triclinic Hf3Se2S3Te in P1 was studied in rVV10 (remark: doubtful), where its electron effective mass equals 0.52 electron masses.

tetragonal ZnPbP2 in I-42d was studied in hybrid DFT (HSE06), where its electron effective mass equals 0.04 electron masses.

Within DFT-PBEsol, monoclinic KInSi2O6 in C2/c is found to have an electron effective mass of 0.43 electron masses.

trigonal BaMg2AsBi in P3m1 was studied in TASK, where its electron effective mass equals 0.39 electron masses.

Within r2SCAN+D3(BJ), tetragonal Be4SeS3 in I4mm is found to have an electron effective mass of 0.51 electron masses.

Within DFT (r2SCAN), rhombohedral YInSe2 in R-3m is found to have an electron effective mass of 0.70 electron masses.

Within LDA (VWN), trigonal KLi2LaP2 in P-3m1 is found to have an electron effective mass of 0.93 electron masses.

rhombohedral YCd2SbO6 in R3 was studied in HISS, where its electron effective mass equals 0.34 electron masses.

monoclinic AlIn2Ga2As5 in Cm was studied in HISS, where its electron effective mass equals 0.08 electron masses.

Within DFT (r2SCAN), monoclinic MgZn2CdTe4 in Pm is found to have an electron effective mass of 0.12 electron masses.

rhombohedral NaLi2Ac3Sb3H3 in R3 was studied in DFT (r2SCAN), where its electron effective mass equals 0.30 electron masses.

Within DFT (r2SCAN), GaAl2P2Sb in I-4m2 is found to have an electron effective mass of 0.35 electron masses.

Within DFT-PBEsol, monoclinic Ba2AgAuO4 in C2/m (remark: doubtful) is found to have an electron effective mass of 0.67 electron masses.

half-Heusler NbIrSn was studied in DFT (LDA), where its electron effective mass equals 0.22 electron masses.

trigonal InGeSbS in P3m1 was studied in HSE06+D3(BJ) (remark: doubtful: the cell may not be fully relaxed), where its electron effective mass equals 0.12 electron masses.

Within HISS, trigonal Cd3PbS3Te in P3m1 is found to have an electron effective mass of 0.30 electron masses.

Within DFT (LDA), trigonal CsKNaAs in P-3m1 is found to have an electron effective mass of 0.13 electron masses.

Within LDA (VWN), tetragonal Cu2ZnCl4 in P-42m is found to have an electron effective mass of 0.32 electron masses.

TlZnRhI6 in P312 was studied in r2SCAN-L, where its electron effective mass equals 0.82 electron masses.

Within hybrid DFT (HSE06), rhombohedral Sn3NO4F3 in R3 is found to have an electron effective mass of 1.82 electron masses.

Within DFT-PBEsol, BaLu2O4 in Fd-3m is found to have an electron effective mass of 0.38 electron masses.

Within DFT (r2SCAN), orthorhombic InGa3AlN5 in Imm2 is found to have an electron effective mass of 0.18 electron masses.

Within DFT-PBEsol, BeCdSSe in Pmm2 is found to have an electron effective mass of 0.18 electron masses.

monoclinic Bi2TaNbO8 in P2 was studied in DFT (r2SCAN) (remark: doubtful), where its electron effective mass equals 1.55 electron masses.